Relaxed structures from a DFT study of C2H6 adsorbed on bare Al(111)

They can include metastable forms and reference structures, such as a clean host or a free molecule. Learned potentials proposed many of the starting structures, and made any amorphous part.

A slab (Al64C2H6), relaxed in r2SCAN+rVV10 with the first 32 atoms held:
72
Lattice="11.281 0 0 -5.6405 9.7697 0 0 0 28" pbc="T T F"
Al 0 1.628 5
Al 2.82 1.628 5
Al 5.641 1.628 5
Al 8.461 1.628 5
Al -1.41 4.071 5
Al 1.41 4.071 5
Al 4.23 4.071 5
Al 7.051 4.071 5
Al -2.82 6.513 5
Al 0 6.513 5
Al 2.82 6.513 5
Al 5.641 6.513 5
Al -4.23 8.956 5
Al -1.41 8.956 5
Al 1.41 8.956 5
Al 4.23 8.956 5
Al 1.41 0.814 7.303
Al 4.23 0.814 7.303
Al 7.051 0.814 7.303
Al 9.871 0.814 7.303
Al 0 3.257 7.303
Al 2.82 3.257 7.303
Al 5.641 3.257 7.303
Al 8.461 3.257 7.303
Al -1.41 5.699 7.303
Al 1.41 5.699 7.303
Al 4.23 5.699 7.303
Al 7.051 5.699 7.303
Al -2.82 8.141 7.303
Al 0 8.141 7.303
Al 2.82 8.141 7.303
Al 5.641 8.141 7.303
Al 2.805 0.009 9.624
Al 5.627 0.008 9.622
Al 8.448 0.007 9.624
Al 11.267 0.008 9.626
Al 1.397 2.449 9.625
Al 7.036 2.449 9.621
Al 9.858 2.447 9.621
Al 4.215 2.451 9.624
Al -0.011 4.892 9.617
Al 2.807 4.893 9.625
Al 5.624 4.893 9.623
Al 8.446 4.891 9.613
Al -1.423 7.337 9.615
Al 1.399 7.336 9.622
Al 4.216 7.335 9.626
Al 7.034 7.337 9.62
Al -1.431 4.08 11.936
Al 7.03 4.081 11.944
Al -2.84 6.524 11.931
Al -0.019 6.525 11.941
Al -1.43 8.967 11.949
Al -0.019 1.639 11.958
Al 2.8 1.639 11.957
Al 5.62 1.639 11.951
Al 8.441 1.639 11.952
Al 1.391 4.081 11.954
Al 4.21 4.082 11.957
Al 2.801 6.524 11.958
Al 5.622 6.523 11.957
Al -4.249 8.966 11.957
Al 1.391 8.967 11.952
Al 4.212 8.966 11.958
H -0.508 5.048 14.944
H -2.225 6.899 15.136
H -3.016 5.324 15.156
C -2.324 5.97 15.704
C -0.974 5.295 15.903
H -0.281 5.942 16.444
H -1.072 4.366 16.467
H -2.792 6.218 16.658

A slab (Al64C2H6), relaxed in r2SCAN+rVV10 with the first 32 atoms held:
72
Lattice="11.281 0 0 -5.6405 9.7697 0 0 0 28" pbc="T T F"
Al 0 1.628 5
Al 2.82 1.628 5
Al 5.641 1.628 5
Al 8.461 1.628 5
Al -1.41 4.071 5
Al 1.41 4.071 5
Al 4.23 4.071 5
Al 7.051 4.071 5
Al -2.82 6.513 5
Al 0 6.513 5
Al 2.82 6.513 5
Al 5.641 6.513 5
Al -4.23 8.956 5
Al -1.41 8.956 5
Al 1.41 8.956 5
Al 4.23 8.956 5
Al 1.41 0.814 7.303
Al 4.23 0.814 7.303
Al 7.051 0.814 7.303
Al 9.871 0.814 7.303
Al 0 3.257 7.303
Al 2.82 3.257 7.303
Al 5.641 3.257 7.303
Al 8.461 3.257 7.303
Al -1.41 5.699 7.303
Al 1.41 5.699 7.303
Al 4.23 5.699 7.303
Al 7.051 5.699 7.303
Al -2.82 8.141 7.303
Al 0 8.141 7.303
Al 2.82 8.141 7.303
Al 5.641 8.141 7.303
Al 2.804 0.009 9.622
Al 5.628 0.009 9.615
Al 8.45 0.008 9.622
Al 11.268 0.007 9.626
Al 1.397 2.45 9.626
Al 9.859 2.449 9.623
Al 4.216 2.451 9.624
Al 7.037 2.45 9.621
Al -0.012 4.889 9.618
Al 2.808 4.891 9.626
Al 5.626 4.893 9.624
Al 8.446 4.891 9.62
Al -1.425 7.334 9.611
Al 1.401 7.334 9.616
Al 4.218 7.335 9.626
Al 7.035 7.336 9.625
Al 5.621 1.639 11.948
Al -1.428 4.082 11.948
Al -2.841 6.524 11.945
Al -0.017 6.524 11.928
Al -1.431 8.966 11.933
Al 1.393 8.966 11.941
Al -0.019 1.64 11.958
Al 2.802 1.639 11.959
Al 8.443 1.639 11.95
Al 1.392 4.082 11.957
Al 4.212 4.081 11.959
Al 7.031 4.082 11.951
Al 2.803 6.523 11.955
Al 5.621 6.524 11.958
Al -4.25 8.966 11.959
Al 4.212 8.966 11.957
H -0.501 9.143 14.92
H -0.966 6.651 15.017
H 0.751 6.974 15.246
C -0.239 7.125 15.682
C -0.544 8.603 15.871
H -1.541 8.756 16.287
H 0.174 9.076 16.544
H -0.267 6.586 16.631

A slab (Al64C2H6), relaxed in r2SCAN+rVV10 with the first 32 atoms held:
72
Lattice="11.281 0 0 -5.6405 9.7697 0 0 0 28" pbc="T T F"
Al 0 1.628 5
Al 2.82 1.628 5
Al 5.641 1.628 5
Al 8.461 1.628 5
Al -1.41 4.071 5
Al 1.41 4.071 5
Al 4.23 4.071 5
Al 7.051 4.071 5
Al -2.82 6.513 5
Al 0 6.513 5
Al 2.82 6.513 5
Al 5.641 6.513 5
Al -4.23 8.956 5
Al -1.41 8.956 5
Al 1.41 8.956 5
Al 4.23 8.956 5
Al 1.41 0.814 7.303
Al 4.23 0.814 7.303
Al 7.051 0.814 7.303
Al 9.871 0.814 7.303
Al 0 3.257 7.303
Al 2.82 3.257 7.303
Al 5.641 3.257 7.303
Al 8.461 3.257 7.303
Al -1.41 5.699 7.303
Al 1.41 5.699 7.303
Al 4.23 5.699 7.303
Al 7.051 5.699 7.303
Al -2.82 8.141 7.303
Al 0 8.141 7.303
Al 2.82 8.141 7.303
Al 5.641 8.141 7.303
Al 2.808 0.006 9.624
Al 5.627 0.008 9.625
Al 8.446 0.008 9.623
Al 11.268 0.005 9.618
Al 1.398 2.448 9.611
Al 4.22 2.449 9.624
Al 7.037 2.45 9.625
Al 9.854 2.451 9.62
Al -0.017 4.894 9.617
Al 2.81 4.893 9.615
Al 5.629 4.892 9.625
Al 8.446 4.893 9.626
Al -1.424 7.336 9.626
Al 1.396 7.337 9.622
Al 4.218 7.335 9.621
Al 7.038 7.334 9.626
Al -0.021 1.64 11.933
Al 2.803 1.639 11.948
Al 1.392 4.081 11.925
Al 2.801 6.524 11.945
Al 4.211 8.967 11.948
Al 5.622 1.639 11.959
Al 8.441 1.639 11.955
Al -1.43 4.082 11.952
Al 4.213 4.081 11.952
Al 7.032 4.082 11.959
Al -2.839 6.525 11.96
Al -0.019 6.524 11.952
Al 5.622 6.524 11.955
Al -4.249 8.968 11.955
Al -1.429 8.967 11.959
Al 1.391 8.966 11.955
H 1.016 1.931 14.935
H 0.502 4.407 15.104
H 2.24 4.128 15.192
C 1.291 3.945 15.703
C 1.043 2.455 15.895
H 0.09 2.271 16.394
H 1.829 1.994 16.495
H 1.326 4.471 16.659

A slab (Al64C2H6), relaxed in r2SCAN+rVV10 with the first 32 atoms held:
72
Lattice="11.281 0 0 -5.6405 9.7697 0 0 0 28" pbc="T T F"
Al 0 1.628 5
Al 2.82 1.628 5
Al 5.641 1.628 5
Al 8.461 1.628 5
Al -1.41 4.071 5
Al 1.41 4.071 5
Al 4.23 4.071 5
Al 7.051 4.071 5
Al -2.82 6.513 5
Al 0 6.513 5
Al 2.82 6.513 5
Al 5.641 6.513 5
Al -4.23 8.956 5
Al -1.41 8.956 5
Al 1.41 8.956 5
Al 4.23 8.956 5
Al 1.41 0.814 7.303
Al 4.23 0.814 7.303
Al 7.051 0.814 7.303
Al 9.871 0.814 7.303
Al 0 3.257 7.303
Al 2.82 3.257 7.303
Al 5.641 3.257 7.303
Al 8.461 3.257 7.303
Al -1.41 5.699 7.303
Al 1.41 5.699 7.303
Al 4.23 5.699 7.303
Al 7.051 5.699 7.303
Al -2.82 8.141 7.303
Al 0 8.141 7.303
Al 2.82 8.141 7.303
Al 5.641 8.141 7.303
Al 2.808 0.008 9.625
Al 5.625 0.009 9.625
Al 8.445 0.011 9.619
Al 11.27 0.009 9.617
Al 1.397 2.45 9.621
Al 4.218 2.449 9.625
Al 7.037 2.451 9.625
Al 9.857 2.452 9.623
Al -0.015 4.893 9.623
Al 2.808 4.89 9.616
Al 5.63 4.89 9.623
Al 8.448 4.893 9.626
Al -1.424 7.336 9.626
Al 1.393 7.337 9.617
Al 4.219 7.335 9.61
Al 7.04 7.335 9.622
Al -0.02 1.639 11.947
Al 1.392 4.083 11.947
Al 2.802 6.524 11.926
Al 5.623 6.522 11.943
Al 1.39 8.969 11.949
Al 4.21 8.968 11.931
Al 2.801 1.639 11.953
Al 5.621 1.64 11.958
Al 8.441 1.64 11.955
Al -1.429 4.083 11.956
Al 4.213 4.081 11.951
Al 7.032 4.082 11.958
Al -2.839 6.524 11.959
Al -0.019 6.525 11.954
Al -4.25 8.965 11.951
Al -1.43 8.967 11.959
H 4.809 7.923 14.906
H 2.315 7.495 15.063
H 3.215 5.987 15.216
C 3.029 6.955 15.69
C 4.319 7.742 15.867
H 4.133 8.715 16.326
H 5.03 7.206 16.498
H 2.542 6.762 16.648

A slab (Al64C2H6), relaxed in rev-vdW-DF2 with the first 32 atoms held:
72
Lattice="11.4311 0 0 -5.7155 9.8996 0 0 0 28.3724" pbc="T T F"
Al 0 1.65 5.066
Al 2.857 1.65 5.066
Al 5.716 1.65 5.066
Al 8.573 1.65 5.066
Al -1.429 4.125 5.066
Al 1.429 4.125 5.066
Al 4.286 4.125 5.066
Al 7.145 4.125 5.066
Al -2.857 6.6 5.066
Al 0 6.6 5.066
Al 2.857 6.6 5.066
Al 5.716 6.6 5.066
Al -4.286 9.075 5.066
Al -1.429 9.075 5.066
Al 1.429 9.075 5.066
Al 4.286 9.075 5.066
Al 1.429 0.825 7.4
Al 4.286 0.825 7.4
Al 7.145 0.825 7.4
Al 10.002 0.825 7.4
Al 0 3.3 7.4
Al 2.858 3.3 7.4
Al 5.716 3.3 7.4
Al 8.573 3.3 7.4
Al -1.429 5.775 7.4
Al 1.429 5.775 7.4
Al 4.286 5.775 7.4
Al 7.145 5.775 7.4
Al -2.857 8.249 7.4
Al 0 8.249 7.4
Al 2.858 8.249 7.4
Al 5.716 8.249 7.4
Al 0.011 4.939 9.743
Al -1.425 7.419 9.738
Al 1.444 7.419 9.74
Al 0.009 9.898 9.743
Al -1.419 2.468 9.753
Al 1.439 2.468 9.758
Al 4.294 2.471 9.756
Al 7.153 2.47 9.752
Al -2.852 4.944 9.751
Al 2.87 4.942 9.757
Al 5.724 4.944 9.757
Al -4.281 7.42 9.757
Al 4.299 7.418 9.758
Al -5.706 9.894 9.759
Al -2.853 9.897 9.753
Al 2.871 9.894 9.752
Al 0.021 1.638 12.131
Al 2.879 1.638 12.133
Al 5.736 1.637 12.121
Al 8.594 1.637 12.121
Al -1.408 4.113 12.116
Al 1.451 4.113 12.128
Al 4.308 4.112 12.134
Al 7.165 4.112 12.125
Al -2.838 6.587 12.119
Al 0.022 6.587 12.08
Al 2.88 6.587 12.127
Al 5.736 6.586 12.134
Al -4.266 9.062 12.134
Al -1.41 9.062 12.099
Al 1.452 9.062 12.104
Al 4.308 9.062 12.131
H -0.342 8.951 15.055
H -0.672 6.423 15.171
H 1.022 6.852 15.487
C -0.005 6.953 15.871
C -0.406 8.418 16.019
H -1.44 8.52 16.38
H 0.249 8.946 16.727
H -0.053 6.422 16.833

A slab (Al64C2H6), relaxed in vdW-DF2 with the first 32 atoms held:
72
Lattice="11.5698 0 0 -5.7849 10.0198 0 0 0 28.7168" pbc="T T F"
Al 0 1.67 5.128
Al 2.892 1.67 5.128
Al 5.785 1.67 5.128
Al 8.678 1.67 5.128
Al -1.446 4.175 5.128
Al 1.446 4.175 5.128
Al 4.338 4.175 5.128
Al 7.231 4.175 5.128
Al -2.892 6.68 5.128
Al 0 6.68 5.128
Al 2.892 6.68 5.128
Al 5.785 6.68 5.128
Al -4.338 9.185 5.128
Al -1.446 9.185 5.128
Al 1.446 9.185 5.128
Al 4.338 9.185 5.128
Al 1.446 0.835 7.49
Al 4.338 0.835 7.49
Al 7.231 0.835 7.49
Al 10.124 0.835 7.49
Al 0 3.34 7.49
Al 2.892 3.34 7.49
Al 5.785 3.34 7.49
Al 8.678 3.34 7.49
Al -1.446 5.845 7.49
Al 1.446 5.845 7.49
Al 4.338 5.845 7.49
Al 7.231 5.845 7.49
Al -2.892 8.349 7.49
Al 0 8.349 7.49
Al 2.892 8.349 7.49
Al 5.785 8.349 7.49
Al -1.421 2.49 9.873
Al 1.471 2.491 9.879
Al 4.361 2.494 9.875
Al 7.254 2.493 9.87
Al -2.873 4.995 9.869
Al 0.026 4.989 9.861
Al 2.92 4.994 9.878
Al 5.807 4.997 9.876
Al -4.32 7.502 9.876
Al -1.428 7.5 9.851
Al 1.478 7.501 9.858
Al 4.365 7.5 9.879
Al -5.762 10.006 9.88
Al -2.875 10.01 9.869
Al 0.025 10.011 9.857
Al 2.921 10.007 9.871
Al 0.041 6.656 12.23
Al -1.407 9.162 12.24
Al 0.04 1.648 12.293
Al 2.934 1.647 12.292
Al 5.825 1.647 12.275
Al 8.717 1.648 12.277
Al -1.407 4.154 12.274
Al 1.487 4.153 12.29
Al 4.38 4.152 12.295
Al 7.271 4.152 12.28
Al -2.853 6.657 12.272
Al 2.933 6.656 12.289
Al 5.826 6.656 12.295
Al -4.298 9.161 12.295
Al 1.487 9.162 12.26
Al 4.379 9.161 12.293
H -0.737 9.188 15.379
H 0.648 7.063 15.607
H -1.074 6.687 15.697
C -0.259 7.216 16.199
C -0.578 8.715 16.353
H 0.239 9.246 16.847
H -1.484 8.868 16.945
H -0.104 6.743 17.171
